Q: What does HSE06 on r2SCAN geometries give for an In atom (bonded to 6 O; 3.21 Å from the defect) at interstitial H (charge -1; as a hydroxyl; nearest metals Ga at 2.2 Å, Zn at 2.4 Å, Ga at 2.4 Å, In at 2.9 Å and Ga at 3.0 Å) in InGaZnO4 with an amorphous structure (remark: such values missed their lab check, which had only other elements; a learned potential made the glass; metals trap two of the electrons, and in HSE06 such forms are almost never as stable as charge +1; includes a lasting rearrangement of the glass)?
A: The C_Q (e²qQ/h) of ¹¹⁵In is 180 MHz.